Simulation summary

## Cu3Nb2O8 (space group P-1), (001) surface, 17.3 Å film
HSE06 results
remark: not the ground state
electron affinity (EA): 5.66 eV

## Zn4SSe3 (space group P3m1, No. 156), neutral zinc on the sulfur site (ZnS), 32-atom simulation cell, with respect to the elemental phases
r2SCAN results
E_f: 4.83 eV